DFT results

When a NaBeAs(112̄0) slab in P6₃/mmc (7.6-Å-thick slab) is calculated with DFT (PBEsol), the VBM depth below vacuum is 4.7 eV.
We ran PBE+U on TiVWNbO8 in Pmmm and found that its net spin moment is 0.2 μB/atom.